AgMg4Pd2Pt [R-3m, no. 166] by DFT-r2SCAN => EFG tensor eigenvalue Vzz for Pt -1.27 ×10²¹ V/m², asymmetry parameter of the electric field gradient at Pt 0.00
AuIn3Pd5 [P6_3/mcm, no. 193] by DFT-r2SCAN => EFG tensor eigenvalue Vzz for Au -14.1 ×10²¹ V/m², asymmetry parameter of the electric field gradient at Au 0.00, Au NQCC (absolute value) 187 MHz, highest zero-field quadrupole resonance frequency of the Au nuclei 93.5 MHz
Y6PtIn2 [P-62m] by DFT-r2SCAN => EFG tensor eigenvalue Vzz for Pt 40.4 ×10²¹ V/m², asymmetry parameter of the electric field gradient at Pt 0.00
Ca2Ge7O16 [P-4b2, no. 117], Sb dopant on a Ge site, site 8i at 0.07 0.19 0.49, in the growth that favours it most by r²SCAN with HSE06 band edges (remark: further charges may be stable) => formation energy (EF = Eg/2) 0.44 eV
Au2Zn15Zr2 [R-3m, no. 166] by DFT-r2SCAN => EFG tensor eigenvalue Vzz for Au -3.91 ×10²¹ V/m², asymmetry parameter of the electric field gradient at Au 0.00
Ba6IrSe2Br3 [C2/m] by r²SCAN+rVV10 => formation energy per atom -1.8 eV/atom
CaO2V [R-3m, no. 166] by r²SCAN + SOC => magnetic anisotropy constant K 0.11 MJ/m³, E_MAE 0.033 meV per magnetic atom
Fe4O12P3 [C2/c, no. 15] by r²SCAN+U shifted to the HSE06 gap => photovoltaic efficiency limit of a 0.5 μm film from direct optical transitions 8.0 %
CuFeIrS4 [Imma, no. 74] by DFT-r2SCAN => EFG tensor eigenvalue Vzz for Ir -10.5 ×10²¹ V/m², asymmetry parameter of the electric field gradient at Ir 0.17, Ir NQCC (absolute value) 208 MHz, highest zero-field quadrupole resonance frequency of the Ir nuclei 104 MHz
Ca2La2PdPt2 [C2/m] by DFT-r2SCAN => EFG tensor eigenvalue Vzz for Pt -14.7 ×10²¹ V/m², asymmetry parameter of the electric field gradient at Pt 0.11
V5As3 [I4/mcm] by r²SCAN + SOC => magnetic anisotropy constant K 0.10 MJ/m³, E_MAE 0.018 meV per magnetic atom
AuNiZn2 [P4/mmm, no. 123] by DFT-r2SCAN => EFG tensor eigenvalue Vzz for Au -3.28 ×10²¹ V/m², asymmetry parameter of the electric field gradient at Au 0.06
kurgantaite SrCaB5O9Cl·H2O, at 300 K by DFT-r2SCAN => frequency ω at which the normalized cumulative κL reaches 50% 128 cm^-1, frequency ω at which the normalized cumulative κL reaches 90% 491 cm^-1
AuCa4Pd3 [P4/mmm, no. 123] by DFT-r2SCAN => Au NQCC (absolute value) 3.07 MHz, highest zero-field quadrupole resonance frequency of the Au nuclei 1.53 MHz
LaTixY1−xO3 (x = 0.125) [Pnma, no. 62], chemically disordered alloy by r²SCAN+U => net spin magnetization 0.00 μB/atom
MnO8Tc2 [C2/m, no. 12] by r²SCAN + SOC => μ_orb of Tc (spins ∥ [1 0 −0.83]) -0.002 Bohr magnetons
MgN5O2P3Sr [P2_1/c, no. 14], Mn dopant on a Mg site by r²SCAN with HSE06 band edges => (-1/-3) defect level below the bottom of the conduction band 0.28 eV
double perovskite Ba2MgMoO6, Mo vacancy by r²SCAN with HSE06 band edges => PL FWHM (300 K, electron capture, initial charge +2) 0.64 eV
InSbSe [Cm, no. 8] by r²SCAN+rVV10 => rms displacement u_rms of Se along [100] at T = 298 K 0.141 angstrom, r.m.s. amplitude of vibration of selenium parallel to the b axis at 298 K 0.119 angstrom, rms displacement of Se along c at 298 K 0.126 angstrom
AgAu6Cr [P4/mmm, no. 123] by r²SCAN + SOC => magnetic anisotropy constant K 0.40 MJ/m³, E_MAE 0.34 meV per magnetic atom, anisotropy field Ba 2.6 T, magnetic hardness parameter √(K/(μ₀M_s²)) 1.85, theoretical limit of the magnetic energy product (BH)_max 29 kJ/m³
AuMg2Ni [P4/mmm, no. 123] by DFT-r2SCAN => asymmetry parameter of the electric field gradient at Au 0.00, Au NQCC (absolute value) 71.5 MHz, highest zero-field quadrupole resonance frequency of the Au nuclei 35.7 MHz
Ca2NSn [P2_1/m, no. 11] by DFT-r2SCAN => unscreened plasma frequency 3.00 eV, root-mean-square Fermi velocity 7.16 ×10⁵ m/s, electrical resistivity times electron MFP 43.4 ×10⁻¹⁶ Ω m², minimum plasma frequency 0.20 eV, maximum plasma frequency 4.42 eV, ρλ product along the best axis 20.6 ×10⁻¹⁶ Ω m²
MnRu2Ta [P4/mmm, no. 123] by r²SCAN + SOC => local orbital moment on Mn for spin quantisation along the c axis 0.024 Bohr magnetons, μ_orb of Mn (spins ∥ a) 0.027 Bohr magnetons
C6H4Ag2N2O5 [P2_1/c, no. 14], Cl dopant on an O site, site 4e at 0.18 0.52 0.25, in equilibrium with the phases into which the crystal would decompose by r²SCAN+rVV10 with HSE06 band edges (remark: further charges may be stable) => defect formation energy at the valence band maximum (q = +1) -0.36 eV